O-deficient site (V_O) with 2 H added, close to the a-Al$_{2}$O$_{3}$/a-InGaZn$_{4}$O$_{7}$ interface, at a depth of 2.2 Å in amorphous InGaZn$_{4}$O$_{7}$ from interface 1
functional: DFT-HSE06
remark: one site in one model; this method missed its lab check
one third of the trace of the 67Zn hyperfine tensor A, atom with the most spin, charge state +1: 226.3 MHz